| Compound | Case | Method | Remark | Result |
|---|---|---|---|---|
| AB-type thermal ALD of Rh on Rh(111) (A = [RhCl(PF₃)₂]2, B = HCHO) | doses: 10 Pa for 2 s then 100 Pa for 10 s, with 5 s purges | a mean-field microkinetic model on optB88-vdW//rev-vdW-DF2 (worse than guessing on published processes) | this model missed its lab check; self-limited growth | net Rh GPC at 200 °C 8.0 atoms/nm²; net Rh GPC at 300 °C 7.8 atoms/nm²; net Rh GPC at 400 °C 8.5 atoms/nm² |
| thermal ALD of RhSi on Si-terminated MnP-type RhSi(011) (axes b < a < c) from Rh(acac)(CO)2, then SiH4, then H2 | doses: 10 Pa for 2 s then 100 Pa for 10 s then 100 Pa for 10 s, with 5 s purges, acac: acetylacetonate | a mean-field microkinetic model on RPBE//rev-vdW-DF2 (worse than guessing on published processes) | this model missed its lab check; growth from the precursor alone may be false; the precursor already loosens a ligand as it lands; the model has no sink for the precursor's carbon, so any that stays limits growth; self-limited growth, with solid SiO2 favoured | net Rh GPC at 300 °C 2.5 atoms/nm²; net Si GPC at 300 °C 3.3 atoms/nm² |